DFT results

At the r²SCAN level, Hg6 Pr1 [P4/mmm] shows a ΔEf of -0.26 eV atom⁻¹. At the r²SCAN level, Al3 N1 Zr3 [Fd3̄m] shows a shear modulus μ of 95 GPa and a modulus of elasticity in tension of 233 GPa. According to r²SCAN+rVV10, In1 Lu1 S2 [R3̄m] has a ΔEf of -1.58 eV atom⁻¹. At the r²SCAN+rVV10 level, S2 Sc1 Tl1 [R3̄m] shows a shear modulus μ of 34 GPa and a modulus of elasticity in tension of 86 GPa. According to r²SCAN, B1 O4 Re1 [I4₁/amd] has a ΔEf of -1.75 eV atom⁻¹. At the r²SCAN0 level, Hf3 K2 O8 [P1̄] shows an atomic volume of 15.4 Å3/atom. According to Boltzmann equation in r²SCAN, Ge3 P4 [P4̄3m] (temperature: 300) has a r²SCAN-calculated mean κph at room temperature of 24.6 W/(m K), a minimum over directions of the lattice thermal conductivity κl at room temperature from r2SCAN Boltzmann transport of 24.60 W/(m K), a lattice thermal conductivity anisotropy ratio κ_max/κ_min at room temperature (BTE, r2SCAN) of 1.00, an average phonon broadening relative to mode frequency at room temperature from the BTE with the r2SCAN functional of 0.28 % and an off-diagonal share of the lattice thermal conductivity at room temperature from r2SCAN Boltzmann transport of 0.46 %. At the r²SCAN level, Lu2Sn4O7 [P21] shows a density of 6.97 g/cm^3, an energy above the lowest-energy combination of other phases of 54 meV atom⁻¹ and a cohesion energy of 5.51 eV atom⁻¹.